Formula; Space group; Theory; Result
hexagonal Mg₃RhIn₃; P6₃/mmc; r²SCAN; "interband part of Im ε(ω) at a photon energy of 3 eV 12; interband part of Im ε(ω) at a photon energy of 5 eV 4.8"
tetragonal NaPuCl₄; P4/mmm; r²SCAN+U; μ_Pu 4.80 μB
orthorhombic Y₃MgC₃; Pmma; r²SCAN+rVV10; bulk elastic modulus 72 GPa
monoclinic Sr₄Pd₂Al₃; C2/m; r²SCAN; volume per atom 28.4 A^3/atom